At the DD-PBE0 on HSE06 geometries level, Au on Si's site next to C on Si's site in diamond cubic Si in Fd-3m (charge -1, spin 1, about C3v symmetry, nucleus: Si with 4 Si at 2.36 to 2.37 Å, 5.97 Å from the atom with the most spin, mean of 6 alike) shows a spin density integrated over the atom's Voronoi cell of 0.035 electrons. At the r2SCAN+rVV10 level, an isolated slab of 6 cation layers cleaved from bulk brookite TiO2 parallel to (100) (indexed on a 9.2 × 5.4 × 5.1 Å cell, with 3 HF taken up on each face per 28 Å² cell) (remark: not checked against measurements; some molecules are loosely bound and turn easily; sensitive to the arrangement of H; the k-mesh can miss a band edge) shows an electron affinity E_vac − E_C (bulk E_C, avg. of both faces) of 5.25 eV. At the r2SCAN-D4//ωB97X-D3(BJ) level, the gas-phase DI process e⁻ + B(OH)3 → 2e⁻ + B(OH)2⁺ + OH (remark: not checked against measurements) shows a minimum energy thermochemically required for the reaction at 0 K of 12.94 eV. At the HSE06 on r2SCAN+rVV10 geometries level, the 8-formula-unit brookite TiO2 cell containing 2 Ga in place of Ti and 1 vacant O site (lowest arrangement found, stress-free, space group P1) (remark: not checked against measurements; the brookite cell's phonons weren't tested) shows a theoretical E_gap of 4.23 eV. According to ωB97X-D3(BJ), gaseous ZrF (name: zirconium monofluoride) (remark: a ground state's spin is unsure) has a zero-point energy of 0.043 eV and a vibrational wavenumber in the harmonic approximation of 696 cm-1. At the RPBE ΔSCF on r2SCAN+rVV10 geometries level, an F atom (bonded to Al and Ni of the surface; one of 2 alike) of reacted SF4 (split into S (on Al and Ni), 2 × F (on Al and Ni) and 2 × F (on Al)) on bare NiAl(110) (coverage 1.08 per nm²) (remark: not checked against measurements; other products may be lower) shows a core-level shift (CLS) of F 1s, after addition of the surface's pre-adsorption work function, with respect to the mean over the distinct F atoms bound to S in the free SF4 molecule of -4.96 eV. At the rev-vdW-DF2//PBE0-D3(BJ) level, the gas-phase reaction SiO → O + Si (remark: not checked against measurements) shows a reaction enthalpy at 298 K of 823.8 kJ mol⁻¹. At the LC-ωPBE-D3(BJ)/SMD//B3LYP-D4 level, the aqueous reaction of HF with Si(NH2)2(OH)–NH2 (a molecular model of silicon nitride) to cleave the Si–N linkage (3 further explicit waters, etchant at 1 mol/L, associative path) (remark: this method missed its lab check) shows a Gibbs free energy of association of the separated reactants into the reactant complex at 25 °C of -14.4 kJ mol⁻¹, a free energy of the Si–F bond-forming transition state TS1 relative to the isolated reactants at 25 °C of 9.7 kJ mol⁻¹, a G(first intermediate, adduct) − G(separated reactants) at 25 °C of -52.2 kJ mol⁻¹, a Gibbs free energy change from the separated reactants to the second intermediate, an adduct, at 25 °C of -48.0 kJ mol⁻¹, a free energy of the second transition state (Si–N bond breaking) relative to the isolated reactants at 25 °C of -28.5 kJ mol⁻¹ and a ΔG_PC relative to isolated reactants (T = 25 °C) of -91.3 kJ mol⁻¹. At the ωB97M-V//ωB97X-D3(BJ) level, the gas-phase dissociative electron attachment e⁻ + Hf(SiMe3)Cl3 → Hf(SiMe3)Cl2 + Cl⁻ (remark: not checked against measurements) shows a minimum energy thermochemically required for the reaction at 0 K of 1.95 eV. At the r2SCAN on PBEsol geometries level, the N interstitial at a ⟨100⟩ edge dislocation in cubic Mo in Im-3m (Burgers vector ⟨100⟩, line along ⟨011⟩, glide plane (011), one defect per 8.9 Å of line) (remark: this method missed its lab check in other metals) shows a binding energy to the dislocation (positive = attractive) of 2.64 eV. According to r2SCAN meta-GGA, an O atom (bonded to 2 In and 1 Ga at 1.83 to 2.12 Å) in amorphous InGaZnO4 (cooled at 3 K/ps) (defect-free, quenched sample 2) (remark: such values missed their lab check; a learned potential made the glass) has a nuclear quadrupole coupling constant C_Q of ¹⁷O of 5.61 MHz and a η (EFG) of 0.53. According to r2SCAN-D4/SMD//B3LYP-D4, the aqueous oxidation of the Si-Si bond of Si(BH3⁻)(SiH3)(OH)-SiH3 (a cluster model of silicon with boron) by HO2⁻ (3 further explicit waters, etchant at 1 mol/L, multistep oxidation) (remark: this method missed its lab check; the change with temperature is unreliable; continuum solvation is poor at so high a charge) has a log10 of the Eyring rate constant per bond (s⁻¹) at 80 °C and 1 M etchant of 6.3. At the r2SCAN meta-GGA level, an O atom (bonded to 2 Ga and 1 Zn; 3.90 Å from the defect) at an O vacancy (charge 0; the missing O was bonded to 2 Ga and 1 Zn; nearest metals Ga at 1.3 Å, Ga at 1.7 Å, Zn at 2.3 Å, Ga at 3.1 Å and Zn at 3.1 Å) in amorphous In-Ga-Zn-O (In:Ga:Zn = 1:3:6) (remark: such values missed their lab check; a learned potential made the glass) shows a nuclear quadrupole coupling constant C_Q of ¹⁷O of 5.79 MHz and a η (EFG) of 0.48. At the r2SCAN meta-GGA level, an O atom (bonded to 4 Zn; 3.89 Å from the defect) at interstitial H (charge -1; as a hydroxyl; nearest metals Ga at 2.4 Å, Ga at 2.5 Å, Zn at 2.5 Å, Ga at 2.7 Å and Ga at 2.9 Å) in amorphous Ga-Zn oxide (Ga:Zn = 1:1) (remark: such values missed their lab check; a learned potential made the glass; metals trap two of the electrons, and in HSE06 such forms are almost never as stable as charge +1; includes a lasting rearrangement of the glass; the sign means little, as η is near 1) shows a nuclear quadrupole coupling constant C_Q of ¹⁷O of 1.58 MHz and a η (EFG) of 0.95. At the harmonic transition-state theory on r2SCAN+rVV10//rev-vdW-DF2 level, the fragmentation of surface-bound Ta(cyclo[CCHCHCHCH]) into Ta and cyclo[CCHCHCHCH] adsorbates on silicon-terminated TaSi2(10-12) (remark: the same calculation in rev-vdW-DF2 missed its lab check on barriers) shows a base-10 logarithm of the forward reaction rate constant in s⁻¹ at 200 °C of -22.2, a base-10 logarithm of the forward reaction rate constant in s⁻¹ at 300 °C of -15.9, a base-10 logarithm of the forward reaction rate constant in s⁻¹ at 400 °C of -11.5 and a log10 of the reverse rate constant in s⁻¹ at 300 °C, per site at unit coverages of 2.3. At the ωB97M-V/SMD//B3LYP-D4 with 12 explicit outer waters level, the proton-assisted ligand exchange of aqueous [TiOCl2(H2O)3] with Cl⁻ ([TiOCl2(H2O)3] + Cl⁻ + H⁺ ⇌ [TiCl3(OH)(H2O)2] + H2O) (remark: not checked against measurements, and ωB97M-V/SMD's mean absolute error on binding constants is 1.8 log units) shows a log K_eq at 25 °C of -3.2 and a standard Gibbs free energy of reaction at 25 °C of 18.4 kJ mol⁻¹.